Calculated properties

Crystal; System; Method; d(Ge–Si) at the TS (bond formed) [Å]; d(Cl–Si) at the TS (bond formed) [Å]; TS bond length of the Ge–Cl bond that is cleaved [Å]; Lower bound on the imaginary vibrational wavenumber of the transition state [cm-1]
otherwise H-saturated Si(001)(2×1) containing rebonded SB steps; reaction GeH3Cl(g) → GeH3* + Cl* (dissociative adsorption) at two neighbouring rebonded atoms at a step's foot (bare Si and bare Si), surface supercell of 4.73 nm²; r²SCAN+rVV10; 3.25; 2.28; 2.40; 181